Calculated properties

Crystal & Symmetry & Case & Theory & Remark & Result \\
\hline
BaSnTi₂O₆ & P4mm & fluorine atom occupying an oxygen lattice site (F_O) (site 4 of 4), 1 in 24 & PBEsol & - & ΔE_sub -0.3 eV \\
MgYAu₂Zn₂ (11-20) surface & P-3m1 & 6.7 Å film & r2SCAN & - & E_vac − E_F 4.2 eV \\
AsOF & Pna2₁ & - & GW (G0W0@r2SCAN) & - & calculated max. energy gap near E_F 6.772 eV; calculated energy gap between occupied and unoccupied states 6.772 eV \\
In₃Ga₂PSb₄ & R3m & germanium atom occupying an antimony lattice site (Ge_Sb) (site 2 of 4), 1 in 16 & PBEsol & - & ΔE_sub 0.3 eV \\
GeS & Amm2 & neutral germanium-on-sulfur antisite defect (Ge_S) (4-fold site), 24-atom cell & r2SCAN+rVV10 & - & near-Fermi-level density of states (DOS, window half-width ≈ 0.4 eV) 0.197 states/eV per atom \\
MgCd₂Sc₆In₃ & C2/m & - & PBEsol & - & bulk elastic modulus 72 GPa \\
Ru3Ir3Co & R3m & (11-20) surface, 5.3 Å film & PBEsol & - & E_vac − E_F 4.8 eV \\
Co₆SiGe₂ & P-62m & - & r2SCAN+rVV10 & - & near-Fermi-level density of states (DOS, window half-width ≈ 0.4 eV) 0.841 states/eV per atom; near-E_F spin polarization -70.04 %; maximum site-projected spin moment 1.397 Bohr magnetons \\
MgLaScIn & F-43m & neutral scandium-on-lanthanum antisite defect (Sc_La), 32-atom cell, from the pure elements & PBEsol & - & defect formation enthalpy ΔH_f 0.2 eV \\
Na3Tl2Br5 & C2/m & (100) surface, 12.6 Å film & r2SCAN & - & surface energy σ 0.2 J m⁻² \\
HfZrCl₄Br₄ & P2 & - & r2SCAN+D3(BJ) & - & bulk elastic modulus 12 GPa \\
Lu2Ge2O7 & C2/m & Cl substituting for O (site 3 of 3), 1 in 21 & r2SCAN+D3(BJ)-ATM & doubtful: it includes the strain energy of another functional's geometry & ΔE_sub 3.7 eV \\
Mg₃ZnC₄N₈ & C2 & - & HSE06 & - & mean atomic volume 14 Å³/atom \\
SrSO₃ (010) surface & P2₁/m & 10.5 Å film & HSE06@PBE & - & calculated lowest direct band-gap energy E_dir 5.548 eV \\
SnGe₂ & Pmm2 & - & r2SCAN & - & unit cell dimension a 4.216 Å; length of lattice vector b 4.231 Å; lattice parameter c 18.03 Å \\
AuCu₃In (001) surface & Imma & 6.4 Å film & HSE06 & - & near-Fermi-level density of states (DOS, window half-width ≈ 0.2 eV) 0.243 states/eV per atom \\
Ti2ZrMoSe3S5 & Cm & - & r2SCAN & doubtful: it includes the strain energy of another functional's geometry & alloy formation enthalpy from the C2/m parent compounds Ti₂ZrMoSe₈ and Ti₂ZrMoS₈ -1.048 meV per atom \\
AgPd₂AuO₄ & P2/m & sulfur atom occupying an oxygen lattice site (S_O) (3-fold site), 1 in 12 & LC-ωPBE+SOC & doubtful & calculated max. energy gap near E_F 5.285 eV; calculated energy gap between occupied and unoccupied states 5.285 eV \\
CaScCuSe3 & P21/m & (001) surface, 16.9 Å film & HISS & - & calculated lowest direct band-gap energy E_dir 1.712 eV \\
YSc₃In₂N₆ & Pm & lead atom occupying an indium lattice site (Pb_In) (site 2 of 2), 1 in 4 & LDA & - & calculated max. energy gap near E_F 0.823 eV; calculated energy gap between occupied and unoccupied states 0.000 eV \\
BaAu₂BiSb (100) surface & P4/nmm & 4.9 Å film & r2SCAN+rVV10 & doubtful: it includes the strain energy of another functional's geometry & surface energy σ 0.6 J m⁻² \\
HfNb₄WC₄ & P-1 & neutral vacant carbon site (Va_C) (next to 2 Hf, 3 Nb and 1 W), 30-atom cell & HISS & - & near-Fermi-level density of states (DOS, window half-width ≈ 0.4 eV) 0.298 states/eV per atom \\
HfTiZn₂ & P4/mmm & neutral titanium-on-zinc antisite defect (Ti_Zn), 32-atom cell & LDA & doubtful: the moment doesn't fit the electron count, so bands are partly filled on this k-mesh & total spin moment per cell 1.456 Bohr magnetons; maximum site-projected spin moment 0.869 Bohr magnetons \\
ScInSi₂O₇ & Imma & - & PBEsol & - & E_f -2.8 eV atom⁻¹ \\
CaYSe₂ & P4/mmm & sulfur atom occupying a selenium lattice site (S_Se) (next to 4 Ca and 2 Y), 12.5% S & PBEsol & - & near-Fermi-level density of states (DOS, window half-width ≈ 0.4 eV) 0.313 states/eV per atom \\
A15 Nb₃Te & - & sodium atom occupying a niobium lattice site (Na_Nb), 1 in 24 & r2SCAN & - & unit cell dimension a 5.279 Å; average bond length at the dopant site (14 nearest neighbors) 3.092 Å; relative change in volume per atom 0.630 % \\
Zr4NiC3 & P63/mmc & Cl substituting for C (site 1 of 2), 1 in 18 & r2SCAN+rVV10 & - & near-Fermi-level density of states (DOS, window half-width ≈ 0.4 eV) 0.338 states/eV per atom \\
Bi₂Ge₃O₉ & P6₃/m & - & r2SCAN & - & E_f -1.7 eV atom⁻¹ \\
ZrTa2 & P63/mmc & - & PBEsol & - & near-Fermi-level density of states (DOS, window half-width ≈ 0.4 eV) 1.319 states/eV per atom \\
CaCuAu₃Al₈ & C2/m & - & PBEsol & doubtful: the cell and its end members may not have kept one structure & alloy formation enthalpy from the I4/mmm parent compounds CaCu₄Al₈ and CaAu₄Al₈ -5.903 meV per atom \\
NbV5W4 & P4/mmm & (110) surface, 4.3 Å film & PBEsol & - & near-Fermi-level density of states (DOS, window half-width ≈ 0.2 eV) 1.563 states/eV per atom \\
Sb₂AsS₂ & C2/m & platinum atom occupying an arsenic lattice site (Pt_As), 1 in 6 & HSE06+D3(BJ) & - & calculated energy gap between occupied and unoccupied states 0.000 eV \\